{"formula": "β-Si3N4 (0001) with surface densities of 6.0 nm⁻² for NH2 and 6.0 nm⁻² for NH", "case": "Mg atom (in C5H5Mg; bonded to 2 C, and to 3 N of the surface) of the adsorbed product of the step N-H* + MgCp2 → N-Mg(C5H5)* + CpH, at a coverage of 0.67/nm²", "xc": "r²SCAN ΔSCF on r²SCAN+rVV10 geometries", "remark": "its lab check passed, but had no case like this; its calibration, in a metal, may not carry over; the product may have lower forms", "Mg 2p3/2 core-level binding energy (CLBE, from the surface's pre-adsorption vacuum level, aligned to one measured peak) [eV]": 54.01}
{"formula": "bare MgO(100)", "case": "surface Mg atom (bonded to 5 O, and to O of the adsorbate; level with the adsorbate-free surface's top heavy atom; one of 3 alike) beside intact adsorbed W(CO)6, coverage 0.71 per nm²", "xc": "HSE06 ΔSCF on r²SCAN+rVV10 geometries", "remark": "its lab check passed, but had no case like this; its calibration, in a metal, may not carry over", "Mg 2p3/2 core-level binding energy (CLBE, from the surface's pre-adsorption vacuum level, aligned to one measured peak) [eV]": 53.80}